DFT results

When an In atom (bonded to 5 O; to 6 O without the defect; 3.53 Å from the defect) at interstitial H (charge -1; as a hydroxyl; nearest metals Zn at 2.6 Å, Zn at 2.7 Å, Zn at 2.8 Å, In at 2.9 Å and In at 3.3 Å) in amorphous InGaZnO4 quenched at 270 K/ps is calculated with r²SCAN (remark: such values missed their lab check, which had only other elements; a learned potential made the glass; metals trap two of the electrons, and in HSE06 such forms are almost never as stable as charge +1; includes a lasting rearrangement of the glass), the C_Q (e²qQ/h) of ¹¹⁵In is -309 MHz and the quadrupolar asymmetry is 0.22.